Calculated properties

rhombohedral beryllium telluride (BeTe) (R3̄m), calculated at 600 K by r2SCAN+rVV10 => median group velocity of heat-carrying phonons along the direction of highest thermal conductivity 2.0 km/s, κ-weighted median phonon lifetime for transport along the most conductive direction 12 ps